* β-Si3N4 (space group P63/m), vacancy of Si, charge -1, spin 1/2, about C1 symmetry, nucleus: N with 3 Si at 1.73 to 1.75 Å, 2.85 Å from the atom with the most spin: HSE06 hybrid DFT ¹⁴N A-tensor eigenvalue of smallest magnitude 1.48 MHz, ¹⁴N HFC principal value A$_{ii}$ (second largest in magnitude) 1.56 MHz, largest-magnitude principal value of the ¹⁴N hyperfine tensor 5.32 MHz, part of the ¹⁴N hyperfine constant a$_{iso}$ due to core-electron spin polarization -1.09 MHz